First-principles data

PBEsol ΔSCF on r²SCAN geometries gives the P_Ga defect in zinc-blende GaAs (space group F-43m) (charge 0, atom: As with 1 P at 2.35 Å and 3 Ga at 2.48 to 2.50 Å, 2.4 Å from the defect) (remark: such values missed their lab check; metastable, as the same atoms form a lower defect; one k-point can split like atoms by about 0.3 eV) a core-level As 3d binding-energy shift (relative to the perfect crystal) of 0.31 eV.